DFT (r2SCAN) gives Y2O2Te (I4/mmm) (-1% biaxial strain in the (110) plane) a calculated smallest direct gap of 2.739 eV.
SevenNet-0 (machine-learned potential) gives Ga3Se2 (R-3m) (remark: doubtful: it relaxed to a cell whose proportions differ from the given one's by over 8%) a lowest optical phonon at the zone centre (negative if imaginary) of -30.55 cm⁻¹.